Computed values

| Crystal | Symmetry | Case | Functional | Result |
|---|---|---|---|---|
| orthorhombic CoAgSi2 | Pmn21 | at 6 GPa | DFT (PBEsol) | distance from Ag to its farthest first-shell neighbor 3.063 angstrom; ΔV/V -3.840 % |
| epsilon-Ag3Sn | - | +1.5% uniaxial strain along [100] | DFT (PBE) | distance from Ag to its farthest first-shell neighbor 3.057 angstrom; mean transverse normal strain -0.520 % |